Calculations on Mo substituting for In in rock-salt InAs [Fm-3m] (1 in 16) with MACE-MPA-0 (machine-learned potential) yield a substitution energy of 0.3 eV.

Calculations on Cd substituting for Al in ScInAl2N4 [C2/m] (1 in 8) with r2SCAN+rVV10 (remark: doubtful: it includes the strain energy of another functional's geometry) yield a substitution energy of 5.5 eV.

Calculations on substitutional germanium on the aluminum site (Ge_Al) in ScTiCu4GaAl [P4/mmm] (1 in 4) with PET-MAD-S 1.6 (machine-learned potential) yield a substitution energy of 0.6 eV.

Calculations on substitutional bromine on the selenium site (Br_Se) (site 2 of 3) in Pb6Se5Te [Pmmm] (1 in 20) with MS1 (remark: doubtful: it includes the strain energy of another functional's geometry) yield a substitution energy of -0.3 eV.

Calculations on Zr substituting for Eu in EuIrAl4Si2 [P4/mmm] (1 in 4) with SevenNet-0 (machine-learned potential) yield a substitution energy of 1.1 eV.

Calculations on substitutional bismuth on the tellurium site (Bi_Te) in Cu2ZnSiS2Te2 [Fmm2] (1 in 8) with r²SCAN yield a substitution energy of 1.3 eV.

Calculations on substitutional rhenium on the strontium site (Re_Sr) (9-fold site) in Ruddlesden–Popper Sr3Ti2O7 (1 in 12) with mBEEF (remark: doubtful: it includes the strain energy of another functional's geometry) yield a substitution energy of 9.1 eV.

Calculations on substitutional indium on the germanium site (In_Ge) (site 1 of 4) in Ni6PtGe4 [P3m1] (1 in 12) with HSE06 yield a substitution energy of 0.0 eV.

Calculations on Pt substituting for Pd (13-fold site) in La2Rh2Pd4B [P4/mmm] (1 in 16) with PET-OMat-S (machine-learned potential) yield a substitution energy of -0.2 eV.

With r2SCAN+D3(BJ)-ATM, we obtain for substitutional bismuth on the calcium site (Bi_Ca) in rock-salt calcia (1 in 16) a substitution energy of 7.1 eV.

With HSE06, we obtain for Co substituting for Zn in AgZn2Ga [P4/mmm] (1 in 16) a substitution energy of 0.7 eV.

Calculations on substitutional germanium on the aluminum site (Ge_Al) in Ta2AuAl [P4/mmm] (1 in 8) with PBEsol yield a substitution energy of 0.3 eV.

Calculations on substitutional sodium on the cadmium site (Na_Cd) in stannite copper cadmium germanium selenide [I-42m] (1 in 4) with MACE-MPA-0 (machine-learned potential) yield a substitution energy of -0.6 eV.

With HSE06, we obtain for substitutional indium on the bismuth site (In_Bi) in Ba3BiO [Pm-3m] (1 in 8) (remark: doubtful) a substitution energy of 0.7 eV.

With MACE-MPA-0+D3(BJ) (machine-learned potential), we obtain for substitutional germanium on the antimony site (Ge_Sb) (next to 3 Ga and 1 In) in InGa7P6Sb2 [Pm] (1 in 4) a substitution energy of 0.1 eV.

Calculations on substitutional silicon on the indium site (Si_In) (site 2 of 2) in KInBr3 [P-3] (1 in 8) with r²SCAN yield a substitution energy of 2.4 eV.

With r²SCAN, we obtain for substitutional iron on the tungsten site (Fe_W) in 2H-tungsten diselenide (1 in 8) (remark: doubtful: it includes the strain energy of another functional's geometry) a substitution energy of 2.3 eV.

With HSE06, we obtain for substitutional silicon on the gallium site (Si_Ga) (site 5 of 6) in Ga6NP3As2 [Pm] (1 in 12) (remark: doubtful: it includes the strain energy of another functional's geometry) a substitution energy of 0.6 eV.

With r²SCAN, we obtain for substitutional cadmium on the magnesium site (Cd_Mg) in MgCN2 (magnesium cyanamide) [R-3m] (1 in 8) a substitution energy of 3.1 eV.

With PBEsol, we obtain for substitutional iridium on the vanadium site (Ir_V) in orthorhombic vanadia [Pmmn] (1 in 8) a substitution energy of 6.7 eV.

Calculations on substitutional germanium on the gallium site (Ge_Ga) (site 4 of 5) in Ga5AlP2As4 [Pmm2] (1 in 10) with PBEsol yield a substitution energy of 1.4 eV.

Calculations on substitutional titanium on the vanadium site (Ti_V) in ScVO4 (scandium vanadate) [Cmcm] (1 in 6) with PBEsol yield a substitution energy of 1.2 eV.

Calculations on Sb substituting for Sn (site 2 of 2) in Sr9Sn3O2 [P-3m1] (1 in 6) with vdW-DF2 (remark: doubtful: it includes the strain energy of another functional's geometry) yield a substitution energy of -0.4 eV.

Calculations on substitutional carbon on the boron site (C_B) (9-fold site) in Fe3B4 [Immm] (1 in 20) with r²SCAN yield a substitution energy of 1.9 eV.

With PBEsol, we obtain for substitutional nickel on the platinum site (Ni_Pt) (next to 8 Co, 2 Nb and 2 Ti) in Ti2NbCo6Pt3 [Pm] (1 in 6) (remark: doubtful: the cells may be in different spin or electronic states, so their differences needn't come from the stated change) a substitution energy of 0.8 eV.

With AM05, we obtain for substitutional tin on the gallium site (Sn_Ga) (site 3 of 4) in InGa4P4As [Cm] (1 in 12) (remark: doubtful: it includes the strain energy of another functional's geometry) a substitution energy of 1.7 eV.

With SevenNet-0 (machine-learned potential), we obtain for N substituting for O (next to 2 Al and 1 Pt) in PtAlO4 [I41md] (1 in 16) a substitution energy of 4.1 eV.

Calculations on substitutional platinum on the iridium site (Pt_Ir) (next to 6 Ir, 2 Ru and 5 Si) in RuIr3Si2 [Pmc21] (1 in 12) with r2SCAN+rVV10 (remark: doubtful: it includes the strain energy of another functional's geometry) yield a substitution energy of 0.0 eV.

Calculations on substitutional zinc on the lithium site (Zn_Li) (site 3 of 3) in Li2NbO3 [C2/m] (1 in 12) with HSE06 (remark: doubtful: it includes the strain energy of another functional's geometry) yield a substitution energy of 3.1 eV.

Calculations on substitutional titanium on the zirconium site (Ti_Zr) in Zr2Ni2Au [P4/mbm] (1 in 12) with PBEsol yield a substitution energy of 0.4 eV.

Calculations on Si substituting for Ga in Rh7Ga [Fm-3m] (1 in 4) with r2SCAN+SOC yield a substitution energy of -0.2 eV.

With HSE06, we obtain for substitutional antimony on the phosphorus site (Sb_P) in hexagonal cuprous phosphide (1 in 6) (remark: doubtful: it includes the strain energy of another functional's geometry) a substitution energy of 1.0 eV.